Computed values

Calculations on Se$_{3}$S [P1, No. 1] with r²SCAN+D3(BJ) (remark: doubtful) yield a hole eff. mass (directional harmonic avg.) of 0.850 mₑ.